the ligand redistribution TaBr5(g) + BCl3(g) → TaBr4Cl(g) + BBrCl2(g) was studied in ωB97M-V//ωB97X-D3(BJ), where its Eckart tunnelling factor κ at 100 °C for the highest TS equals 1, its Eckart tunnelling factor κ at 200 °C for the highest TS equals 1, its Eckart tunnelling factor κ at 300 °C for the highest TS equals 1 and its Eckart tunnelling factor κ at 400 °C for the highest TS equals 1.

The reaction BCl3 → BCl2* + Cl* (dissociative adsorption) on uncovered Al(111) surface (slab model with a 1.10 nm² lateral cell) was studied in RPBE//r2SCAN+rVV10 (remark: r2SCAN+rVV10 missed its lab check on barriers), where its energy barrier measured from the adsorbed state equals 0.04 eV, its saddle-point energy relative to the separated reactants equals 0.33 eV, its E_a,rev equals 0.18 eV and its energetic span of the reaction path (largest rise from any state to a later one) equals 0.33 eV.

A pair made of a Ti substitutional on Si and O in an interstitial position in 4H-SiC (4H polytype, charge +1, spin 1/2, on the quasi-cubic site of Si, about Cs symmetry, nucleus: O with 1 C at 1.37 Å, 1 Si at 1.69 Å and 1 Ti at 1.93 Å, part of the defect, 1.37 Å from the atom with the most spin) was studied in r2SCAN on HSE06 geometries (remark: in a test radical the isotropic part was over 25% off the all-electron value), where its ¹⁷O A_iso equals -15.8 MHz and its electron–nuclear dipolar coupling constant T for ¹⁷O (A∥ = A_iso + 2T) equals -10.9 MHz.

Within DFT-r2SCAN, the 78 O atoms in a-In-Zn-O (cation ratio In:Zn = 1:5) (no defects, quench #5) (remark: such values missed their lab check; a learned potential made the glass) is found to have a mean absolute ¹⁷O quadrupolar coupling constant C_Q over all sites of 2.36 MHz, an average absolute ¹⁷O NQCC (C_Q) across the 6 sites bonded to 3 metal cations of 3.50 MHz, an average absolute ¹⁷O NQCC (C_Q) across the 65 sites bonded to 4 metal cations of 2.34 MHz and an average absolute ¹⁷O NQCC (C_Q) across the 7 sites bonded to 5 metal cations of 1.62 MHz.

thermal atomic layer deposition of platinum on Pt(111) from platinum acetylacetonate (Pt(acac)2) and CH3CH2OH (doses: 10 Pa for 2 s then 100 Pa for 10 s, with 5 s purges, acac: acetylacetonate) was studied in a mean-field microkinetic model on rev-vdW-DF2 (worse than guessing on published processes) (remark: this model missed its lab check; the model has no sink for the precursor's carbon, so any that stays limits growth; no growth of Pt, with solid C favoured; that may be false, as this functional puts deposition too far uphill), where its net per-cycle Pt growth at 100 °C equals 0.00 atoms/nm², its net per-cycle Pt growth at 200 °C equals 0.00 atoms/nm², its net per-cycle Pt growth at 300 °C equals 0.00 atoms/nm² and its net per-cycle Pt growth at 400 °C equals 0.00 atoms/nm².

Within DFT-r2SCAN, an O atom (bonded to 1 In and 3 Zn; 3.42 Å from the defect) at an O vacancy with two H 4.1 and 4.2 Å away (charge 0; as two H on metals; the missing O was bonded to 4 In; the metals nearest to the vacant site are In at 2.3 Å, In at 2.6 Å, In at 2.6 Å, In at 2.8 Å and Zn at 3.0 Å) in amorphous In-Zn oxide (In:Zn = 1:2) (remark: such values missed their lab check; a learned potential made the glass) is found to have a ¹⁷O QCC (C_Q) of 1.76 MHz and an electric-field-gradient (EFG) asymmetry η of 0.59.

Ga diffusing by the vacancy mechanism in TiSi (titanium silicide) [Pnma] (Si-site substitution plus Si vacancy, b < c < a cell convention) was studied in PBEsol on r2SCAN geometries (remark: not checked against measurements; activation energies built on it missed their lab check), where its diffusion barrier along [100] equals 2.88 eV, its upper-bound activation energy for migration in three dimensions equals 2.98 eV and its E_saddle,max (solute hops) − E_min (solute–vacancy pair) equals 2.75 eV.

The reaction Hf* + CO(g) → Hf(CO)* at the added Hf atom (originally bonded to 6 F) on HfF4(100) carrying one additional HfF4 formula unit (periodic surface cell, 1.52 nm² in area) was studied in HSE06-D3(BJ)//r2SCAN+rVV10 (remark: not checked against measurements), where its reaction energy of ligand uptake equals -0.52 eV.

cerium-doped Hf0.5Zr0.5O2, antipolar orthorhombic phase (Pbca), dopant concentration 12.5% of cation sites (coherent with the (001) plane of the polar phase at +2% biaxial strain, in its own most stable orientation, one SQS supercell (Hf14Zr14Ce4O64)) was studied in DFT-PBEsol (remark: not checked against measurements), where its smallest pseudocubic lattice constant equals 4.984 Å, its intermediate edge length of the pseudocubic cell equals 5.189 Å and its longest edge of the pseudocubic cell equals 5.383 Å.

gaseous AlMe2(SiMe3) (name: dimethyl(trimethylsilyl)aluminium) was studied in G0W0@ωB97X-D3(BJ)//ωB97X-D3(BJ) (remark: not checked against measurements), where its binding energy of occupied level 2 counted down from the HOMO, degenerate levels counted once equals 10.0 eV, its binding energy of occupied level 3 counted down from the HOMO, degenerate levels counted once equals 10.8 eV, its binding energy of occupied level 4 counted down from the HOMO, degenerate levels counted once equals 12.6 eV, its binding energy of occupied level 5 counted down from the HOMO, degenerate levels counted once equals 13.5 eV, its binding energy of occupied level 6 counted down from the HOMO, degenerate levels counted once equals 13.8 eV and its binding energy of occupied level 7 counted down from the HOMO, degenerate levels counted once equals 14.2 eV.

The band of the Si-H stretch of SiH bonded to three Si (2 modes per cell) at the reacting site after the step Ga(CH3)3(g) → Ga(CH3)2* + CH3* (at two bonded surface atoms (bare Si and bare Si)) on otherwise H-terminated Si(110) (computational cell 1.3 nm² in area) was studied in DFT-PBEsol (remark: not checked against measurements; the product may have lower forms; rough, from few k-points), where its in-plane IR intensity per cell (x + y) equals 260 km/mol.

the aqueous cleavage of the Si-N bond of Si(OH)3-NH2 (a cluster model of silicon nitride) by H3PO4 (no further explicit waters, etchant at 1 mol/L, associative path) was studied in ωB97M-V/SMD//B3LYP-D4 (remark: this method missed its lab check; the change with temperature is unreliable; ωB97M-V's Si-N barriers are far below those from measured etch rates), where its Gibbs free energy of activation ΔG‡ at 80 °C for the greatest climb from the reactants or any previously reached minimum equals 20.2 kJ/mol, its per-bond log10 TST rate (rate in s⁻¹) for 1 M etchant at T = 80 °C equals 9.9, its Gibbs free energy of activation ΔG‡ at 160 °C for the greatest climb from the reactants or any previously reached minimum equals 17.8 kJ/mol and its per-bond log10 TST rate (rate in s⁻¹) for 1 M etchant at T = 160 °C equals 10.8.

Within r2SCAN+rVV10, Cd single atom on defective free-standing 1H-WS2 monolayer with a seven-atom vacancy (1 W + its 6 S neighbours) (where the atom settles on the sheet) is found to have a Bader charge of Cd of 0.02 e, a Hirshfeld-partitioned spin magnetization on Cd of 0.04 Bohr magnetons, a spin moment of the whole cell (N↑ − N↓) of 2 Bohr magnetons and a minimum Cd–W distance of 3.03 Å.

Within RPBE, Pd diffusion along the Σ11 (113)[1-10] symmetric tilt grain boundary in fcc Rh (remark: the same calculation in r2SCAN missed its lab check) is found to have a ΔE_sub of Pd relative to the most stable Pd state there of 0.00 eV and a ΔE(Pd_Rh–V_Rh) vs. the lowest-energy Pd configuration there of 1.31 eV.

Within DFT-r2SCAN, the (0001) surface of Zr [P63/mmc] (15.5 Å slab, relaxed in the 1×1 cell, cut between atomic planes 2.58 Å apart, for the outermost Zr atom) (remark: r2SCAN probably overstates the clean faces' magnetism) is found to have an out-of-plane displacement Δz from the bulk site (positive outward) of -0.07 Å, an in-plane displacement from the bulk position of 0.00 Å, a closest Zr–Zr separation of 3.081 Å and a local magnetic moment of 0.35 Bohr magnetons.

Within DFT-r2SCAN, substitutional zirconium on an tungsten site in a-W36Si14N50 (site-averaged) (remark: not checked against measurements; a learned potential made the glass; sites were chosen for an easy hop of the host's atom) is found to have a jump barrier into an adjacent tungsten vacancy of 1.28 eV.

Within DFT-r2SCAN, an In atom (bonded to 5 O at 2.05 to 2.34 Å) in a-In-Ga-O (cation ratio In:Ga = 2:1) (no defects, quench #4) (remark: such values missed their lab check, which had only other elements; a learned potential made the glass) is found to have a ¹¹⁵In quadrupole coupling C_Q (eQV_zz/h) of -339 MHz and an electric-field-gradient (EFG) asymmetry η of 0.88.

An Al monovacancy in rhombohedral perovskite LaAlO3 (total spin moment of 1 μB in the 0 charge state and 0 μB in the -1 charge state) was studied in HISS (remark: the same atoms are lower as another defect; one charge is never the lowest (negative U); such values missed their lab check), where its emission FWHM at 0 K for electron capture in charge state 0 equals 0.53 eV.

Within CCSD(T)//ωB97X-D3(BJ), the gas-phase dissociative ionization e⁻ + NiCp(OH) → Ni(OH)⁺ + Cp + 2 e⁻ (remark: not checked against measurements) is found to have a minimum energy thermochemically required for the reaction at 0 K of 12.27 eV.

the cleavage of the Ga–O bond of [Ga(OH)3-OSi(OH)3]⁻ (a cluster model for gallium silicate) by HF2⁻ in water (explicit solvation by 3 further H2O, 1 mol dm⁻³ etchant, mechanism in which the metal first coordinates the new ligand) was studied in r2SCAN-D4/SMD//B3LYP-D4 (remark: this method missed its lab check; the change with temperature is unreliable; continuum solvation is poor at so high a charge; the metal has fewer neighbors than in many solids, so may react far more easily than its film; the metal may hold too few waters; ωB97M-V's barriers on metals are below measured ones; forms with a further bridge, which can be much lower, were left out), where its per-bond log10 TST rate (rate in s⁻¹) for 1 M etchant at T = 80 °C equals 7.2.

Within r2SCAN+rVV10, the reaction Ge-Se + HCl → Ge-Cl + H-Se of one molecule with one Ge-Se bond in GeSe2 in non-crystalline form (one 2.35 Å bond taken as typical, in a 107° Ge–Se–Ge linkage with 4 Se on the attacked Ge and 2 Ge on the leaving-group Se, on reaching the transition state) (remark: a learned potential made the glass; the highest of 2 saddles) is found to have a net Bader charge of the germanium atom under attack of 0.98 e, a QTAIM charge of the leaving Se atom of -0.18 e, a net atomic charge of the molecule's Cl from Bader analysis of -0.66 e and a net atomic charge of the transferred H from Bader analysis of 0.11 e.

A P atom (bonded to 3 O and C) of intact adsorbed BuPO3H2 on Ru(0001) (clean surface) (0.63 nm⁻² coverage) was studied in r2SCAN ΔSCF on r2SCAN+rVV10 geometries (remark: not checked against measurements), where its core-level P 2p3/2 binding-energy shift (relative to P bonded to 3 O and C in gaseous BuPO3H2, after adding the adsorbate-free surface's work function) equals -0.28 eV, its initial-state part of the P 2p3/2 shift (relative to P bonded to 3 O and C in gaseous BuPO3H2, after adding the adsorbate-free surface's work function) equals 1.83 eV and its final-state (screening) part of the P 2p3/2 shift (relative to P bonded to 3 O and C in gaseous BuPO3H2, after adding the adsorbate-free surface's work function) equals -2.11 eV.

Within rev-vdW-DF2, SiH2Cl2 adsorbed on CsCl-type RuSi(110), Ru/Si termination, Cl precoverage 7.2 nm⁻² (slab area 0.97 × 10⁻¹⁴ cm² per cell) (remark: a rough estimate, and no saddle) is found to have an energy required to push the molecule through the adsorbed layer, relative to the gas of 0.16 eV.

A Si atom (bonded to 4 Br, and to 2 O of the surface) of intact adsorbed SiBr4 on hydroxylated monoclinic HfO2(-111), with 2.3 terminal OH and 2.3 bridging OH per nm² (coverage 0.76 per nm²) was studied in r2SCAN+rVV10 (remark: partly dissociated, with a bond stretched by over 18%; at best metastable, as a reacted form is lower), where its distance from Si to its nearest bonded Br neighbour equals 2.30 Å, its largest bond length d(Si–Br) equals 2.62 Å, its length of the shortest bond from silicon to surface oxygen equals 1.71 Å, its d_max(Si–O) to the surface equals 1.75 Å and its height relative to the topmost heavy atom of the surface before adsorption equals 0.7 Å.